Computed values

TaNbN2 (Imm2), (100) surface, 5.9 Å film by DFT-PBE -> γ$_{surf}$ 2.9 J m-2
ScPtBi (No. 216) by DFT-PBEsol -> average volume per atom 22 A^3/atom